First-principles data

Formula & Symmetry & System & Functional & Remark & Result \\
\hline
a-InGaZnO (In:Ga:Zn = 2:3:1) & - & Ga atom (bonded to 5 O; 3.92 Å from the defect) at interstitial H (charge +1; as a hydroxyl; nearest metals Ga at 2.4 Å, Ga at 2.5 Å, Ga at 2.6 Å, In at 2.8 Å and Zn at 2.8 Å) & DFT (r2SCAN) & not checked against measurements; a learned potential made the glass; without the cell's charged background, about 0.2 eV higher per unit of positive charge; with the core hole its sign may differ & initial-state gallium 1s core-electron binding energy minus its mean value in the film without defects -0.36 eV; initial-state ΔBE(Ga 1s) vs. the same atom without the defect 0.00 eV \\
reaction Zr(MeCp)2(CH3)* → Zr(MeCp)(CH3)* + (MeCp)* on Al-terminated D023-ZrAl3(110) & - & - & harmonic transition-state theory on optB88-vdW//rev-vdW-DF2 & the same calculation in rev-vdW-DF2 missed its lab check on barriers; the barrier may be far too high, as the path may not begin at the reactant's lowest pose; an earlier saddle may be higher & log10 of the rate constant of the forward reaction in s⁻¹ at 200 °C 3.9; log10 of the rate constant of the forward reaction in s⁻¹ at 300 °C 5.7; log10 of the rate constant of the forward reaction in s⁻¹ at 400 °C 6.9; log10 of the backward rate constant in site⁻¹ s⁻¹ at 300 °C and unit coverages 1.6 \\
ferroelectric LiNbO3 & R3c & Ag on Nb's site & hybrid DFT (HSE06) & - & zero-phonon line energy E_ZPL for capture of an electron by the defect with charge -2 2.86 eV; Franck-Condon shift d_FC for capture of an electron by a center of charge -2 1.06 eV; avg. phonon energy (e⁻ capture at q = -2) 76 meV; lower-bound estimate of the Huang–Rhys parameter S for electron trapping in charge state -2 13.9; classical ΔE_b for nonradiative electron capture at charge -2 0.77 eV; luminescence band maximum for radiative capture of an electron by the defect with charge -2 1.80 eV \\
α-Al2O3 & R-3c & silicon-yttrium pair (Si_Al–Y_Al), charge 0, spin 1/2, about C3 symmetry, nucleus: Al with 6 O at 1.77 to 2.11 Å, 2.91 Å from the atom with the most spin, mean of 3 alike & PBEsol on HSE06 geometries & this charge is never the stable one & ²⁷Al C_Q -7.86 MHz; site spin magnetisation (Voronoi-cell integration) 0.000 electrons \\
OH-covered monoclinic HfO2(-111) (2.3 terminal OH nm⁻², 2.3 bridging OH nm⁻²) & - & band of the umbrella of CH3 bonded to S (one mode per cell) at the reacting site after the step OH* + MeSO3H → O3SMe* + H2O, lateral cell size 1.3 nm² & DFT (PBEsol) & not checked against measurements; the product may have lower forms; rough, from few k-points & integrated IR absorption intensity per cell, summed over both in-plane polarisations 13 km/mol \\
Mn substituting for Ni at the Σ5 (210)[001] symmetric tilt grain boundary in CsCl-type NiAl & - & 5.45 solute atoms per nm² & PBEsol + Landauer transport & the same calculation in r2SCAN missed its lab check on pure metals' clean boundaries; the solute changed the boundary's structure; what a magnetic solute adds depends strongly on the functional; may not be converged & RA_doped − RA_clean 0.091 fΩ m²; area-specific resistance 0.874 fΩ m²; 1 − T̄ (T̄ = mean electron transmission probability) 47.2 %; ballistic Landauer conductance per unit area 0.5400 ×10¹⁵ S/m² \\
(111) face of bare rhodium & - & ordered monolayer of the phosphonic acid C11H25O4P (R-PO(OH)2 → RPO3H* + ½ H2, R = 11-hydroxyundecyl), molecular coverage 3.22 nm⁻², 1 per periodic cell & rev-vdW-DF2 & this kind of calculation missed its lab check; such changes were mostly too negative & work function difference (coated minus uncoated) -0.96 eV \\
otherwise clean silicon (001)-(2×1) surface & - & reaction Al(CH3)2* → AlCH3* + CH3* (decomposition of an adsorbed fragment; the group's CH3 moves to a surface Si atom that is three or more bonds from its site, and its Al atom bonds to a surface Si atom that is two bonds from its site) at the two atoms of one dimer (Si-Al(CH3)2 and Si-CH3), 2.36 nm² slab cell & r²SCAN+rVV10 & the reference surface relaxed to a lower form & lower bound on the size of the imaginary frequency along the reaction coordinate at the TS 199 cm-1 \\
the gas-phase dissociative ionization e⁻ + NiF(iPr-amd) → NiF⁺ + iPr-amd + 2 e⁻ & - & iPr-amd: N,N'-diisopropylacetamidinato & B2GP-PLYP-D3(BJ)//ωB97X-D3(BJ) & not checked against measurements & 0 K thermochemical threshold energy 13.29 eV \\
(CH3)2NNH2* → N(CH3)2* + NH2* over Ru(0001) precovered with 4-isopropyltoluene at 0.6 nm⁻² & - & 1.59 nm² cell, cymene: p-cymene & harmonic transition-state theory on rev-vdW-DF2 & this method missed its lab check on clean surfaces' barriers; any barrier to entering the layer is left out; may be too fast, as any rise to the separated fragments isn't counted & decadic logarithm of the reactive sticking coefficient at 300 °C in the absence of blocking by the layer 0.0 \\
a-InGaZnO (In:Ga:Zn = 5:1:3) & - & In atom (bonded to 6 O; 2.62 Å from the defect) at interstitial H (charge +1; as a hydroxyl; nearest metals Ga at 2.5 Å, In at 2.6 Å, In at 2.6 Å, In at 2.9 Å and In at 3.1 Å) & DFT (r2SCAN) & not checked against measurements; a learned potential made the glass; without the cell's charged background, about 0.2 eV higher per unit of positive charge; with the core hole its sign may differ & initial-state indium 1s core-electron binding energy minus its mean value in the film without defects 0.20 eV; initial-state ΔBE(In 1s) vs. the same atom without the defect 0.28 eV \\
amorphous In-Ga-Zn oxide (In:Ga:Zn = 10:1:1) & - & 13 non-hydroxyl O atoms (those within 4 Å of the defect) at interstitial H (charge -1; as a hydroxyl; nearest metals Ga at 2.7 Å, Zn at 2.7 Å, In at 2.8 Å, In at 3.0 Å and In at 3.2 Å) & DFT (r2SCAN) & not checked against measurements; a learned potential made the glass; it may ionize in a larger cell; metals trap two of the electrons, and in HSE06 such forms are almost never as stable as charge +1; includes a lasting rearrangement of the glass; without the cell's charged background, about 0.2 eV higher per unit of positive charge & mean O 1s ΔBE (initial state, same atoms, defective minus defect-free) -0.05 eV \\
bimolecular gas-phase abstraction step OH + W(CH3)6 → H2O + W(CH2)(CH3)5 & - & - & ωB97X-D3(BJ) & a species has a lower, rearranged form & entropy change of the reaction at 298 K and 1 bar 29.9 J/(mol K); ΣZPE(products) − ΣZPE(reactants) -4.3 kJ mol⁻¹ \\
Me-amd(ads) + O(ads) → CH3NC(CH3)NCH2(ads) + OH(ads) on Cu(111) & - & Me-amd: N,N'-dimethylacetamidinate & r²SCAN+rVV10//rev-vdW-DF2 & not checked against measurements & reaction energy at infinite separation of the adsorbed species -0.04 eV \\
pre-reaction complex of the gas-phase ligand exchange RuH2Cl2 + AlH3 → RuH3Cl + AlH2Cl & - & triplet spin state & PBE0-D3(BJ)//ωB97X-D3(BJ) & not checked against measurements & ΔH_298 with respect to the isolated reactants -91.8 kJ mol⁻¹ \\
Al2MgO4 spinel & - & substitutional gold impurity at the magnesium site (Au_Mg) & DFT (r2SCAN) & - & r_min(Au–O), charge state q = +2 1.92 Å; off-centre displacement of the Au atom at charge +2 0.52 Å; r_min(Au–O), charge state q = 0 1.99 Å; off-centre displacement of the Au atom at charge 0 0.35 Å; r_min(Au–O), charge state q = -1 2.15 Å; off-centre displacement of the Au atom at charge -1 0.02 Å \\
Si diffusion along the coincidence interface of Cu(111) with N-terminated WC-type TaN(0001) & - & 4:3 coincidence cell, rotation angle 30°, TaN strained by -0.6% and -0.6% & DFT (PBEsol) & the same calculation in r2SCAN missed its lab check; an idealized interface & Si_Cu–V_Cu pair migration barrier along [-101] 0.90 eV; Si_Cu–V_Cu pair migration barrier along [1-21] 0.90 eV \\
Ho-doped polar orthorhombic HfO2 (Pca2₁) with Ho on 18.8% of cation sites and charge-compensating vacancies on 4.69% of O sites & - & stress-free, one Hf26Ho6O61 SQS, monodomain, 1 = long axis, 3 = polarization direction with fluorite as the nonpolar reference & r²SCAN+rVV10 & not checked against measurements; the polar phase is strongly distorted & 33 component of the piezoelectric strain tensor d -1.1 pm/V; 31 component of the piezoelectric strain tensor d 2.5 pm/V; 32 component of the piezoelectric strain tensor d -0.5 pm/V; 15 component of the piezoelectric strain tensor d 5.0 pm/V; 24 component of the piezoelectric strain tensor d 8.8 pm/V; d33,f with in-plane substrate clamping, along c -0.45 pm/V \\
AlCo & Pm-3m & under [111] uniaxial compressive stress & DFT (r2SCAN) & past the first instability in r2SCAN & length of the most stretched Co–Al bond at 18% compressive strain 2.473 Å; length of the most stretched Co–Al bond at 20% compressive strain 2.480 Å; length of the most stretched Co–Al bond at 22% compressive strain 2.486 Å; length of the most stretched Co–Al bond at 24% compressive strain 2.496 Å; length of the most stretched Co–Al bond at 26% compressive strain 2.509 Å; length of the most stretched Co–Al bond at 28% compressive strain 2.522 Å \\
the reaction MoH2Cp2* → MoHCp2* + H* on Mo(321) precovered with 10.8 NH per nm² & - & 1.67 nm² cell & RPBE//rev-vdW-DF2 & no saddle, as the path falls straight to the products & E_a,app along the proposed path (gas-phase reactant as reference) 2.68 eV \\
gas-phase reaction BCl(CH3)2 + HCl → BCl2CH3 + CH4 & - & - & PBE0-D3(BJ)//ωB97X-D3(BJ) & - & enthalpy of reaction at 298 K -77.6 kJ mol⁻¹ \\
metathesis reaction RhF6 + AlI3 → RhF5I + AlFI2 in the gas phase & - & - & r²SCAN-D4//ωB97X-D3(BJ) & not checked against measurements; spin-contaminated; a ground state's spin is unsure & enthalpy of reaction at 298 K -119.9 kJ mol⁻¹ \\
gas-phase reaction Mo(CH2CHCH2)4 + N2H4 → Mo(CH2CHCH2)3(NH2NH) + CH3CHCH2 & - & - & PBE0-D3(BJ)//ωB97X-D3(BJ) & the same calculation in ωB97M-V missed its lab check on activation energies & enthalpy barrier at 298 K with respect to the free reactants on the singlet potential energy surface 80.4 kJ mol⁻¹ \\
Nb on In's site in free-standing monolayer InSe & - & - & dielectric-dependent range-separated hybrid r²SCAN & the defect holds the carrier little better than the perfect sheet does; such values missed their lab check & trap level E_t − E_v (2+/1+) 0.24 eV; trap depth E_c − E_t (2+/1+) 2.94 eV; charge-state transition energy E(+2/+1) on the absolute vacuum scale -6.71 eV \\
gas-phase ligand exchange MgCp2 + AlCl3 → MgCpCl + AlCpCl2 & - & - & collision-limit rate theory on PW6B95-D3(BJ)//ωB97X-D3(BJ) & not checked against measurements; no saddle was found, and the real rate may be far lower; the pair may be trapped as a complex & upper-bound log₁₀[k_∞(100 °C)/(cm³ molec⁻¹ s⁻¹)] -9.6; upper-bound log₁₀[k_∞(200 °C)/(cm³ molec⁻¹ s⁻¹)] -9.6; upper-bound log₁₀[k_∞(300 °C)/(cm³ molec⁻¹ s⁻¹)] -9.5; upper-bound log₁₀[k_∞(400 °C)/(cm³ molec⁻¹ s⁻¹)] -9.5 \\
β-Ga2O3 & C2/m & Mg on Ga's site next to Zn on Ga's site, charge -1, spin 1/2, on the Ga site with 4 O at a mean 1.84 Å and the Ga site with 6 O at a mean 2.00 Å, about C1 symmetry, nucleus: Ga with 4 O at 1.81 to 1.88 Å, 1.88 Å from the atom with the most spin & r²SCAN on HSE06 geometries & - & ⁶⁹Ga quadrupole coupling constant 21.9 MHz; site spin magnetisation (Voronoi-cell integration) -0.006 electrons \\
elementary step cyclo[C(CH2CH3)(SiH2)CHCHCHCH]* → cyclo[C(CH2CH3)(SiH)CHCHCHCH]* + H* on the Co/Si-terminated CoSi2(110) surface & - & - & harmonic transition-state theory on rev-vdW-DF2 & this method missed its lab check on barriers; no saddle was found on the path & log10 of the rate constant of the forward reaction in s⁻¹ at 200 °C 12.5; log10 of the rate constant of the forward reaction in s⁻¹ at 300 °C 12.7; log10 of the rate constant of the forward reaction in s⁻¹ at 400 °C 12.9; log10 of the backward rate constant in site⁻¹ s⁻¹ at 300 °C and unit coverages 12.9 \\
NH2/NH-terminated β-Si3N4(0001) (6.0 and 6.0 nm⁻², respectively) & - & reaction N-SiH2(NEt2)* + NH2 → N-SiH2(NEtCHMe)* + NH3 (hydrogen abstraction by a radical; following N-H* + SiH2(NEt2)2 → N-SiH2(NEt2)* + HNEt2; the grafted Si is bonded to one NH of the surface), periodic cell with a 1.50 nm² cross section & HSE06-D3(BJ)//r²SCAN+rVV10 with a ωB97M-V cluster correction & not checked against measurements & overall reaction energy ΔE (isolated reactants → isolated products) -0.77 eV; ΔE_rxn from separated reactants to products still adsorbed on the surface -0.91 eV; energy cost of releasing the product molecule from the surface into the gas phase 0.14 eV \\
pyridine adsorbate on pristine NiO(100) & - & molecular adsorption, coverage 0.73 nm⁻² & r²SCAN+rVV10 & not checked against measurements; no Hubbard U & E_ads (negative for stable adsorption) -1.26 eV \\
rutile (O2Ti) & - & substitutional technetium impurity at the titanium site (Tc_Ti), charge -2, spin 3/2, about Cs symmetry, nucleus: O with 2 Ti at 1.87 to 2.01 Å and 1 Tc at 1.97 Å, 1.97 Å from the atom with the most spin & hybrid DFT (HSE06) & this charge is never the stable one & integrated p spin density inside the atomic PAW sphere 0.009 electrons \\
non-crystalline In-Ga oxide of metal composition In:Ga = 1:5 & - & Ga atom (bonded to 4 O; 3.07 Å from the defect) at interstitial H (charge -1; as H on metal; nearest metals In at 1.7 Å, Ga at 2.3 Å, Ga at 2.7 Å, Ga at 2.9 Å and Ga at 3.0 Å) & LAK on r²SCAN geometries & such values missed their lab check; a learned potential made the glass; usually not the lowest form at this charge; includes a lasting rearrangement of the glass & ⁷¹Ga C_Q 21.3 MHz \\
wz-GaN alloyed with P at an anion fraction of 2.08% & - & Ga48PN47 supercell, zero stress, monodomain & DFT (PBEsol) & the same calculation in r2SCAN+rVV10 missed its lab check & 33 component of the piezoelectric strain tensor d 2.6 pm/V; 31 component of the piezoelectric strain tensor d -1.4 pm/V; 15 component of the piezoelectric strain tensor d -3.1 pm/V; d33,f with in-plane substrate clamping, along c 1.91 pm/V \\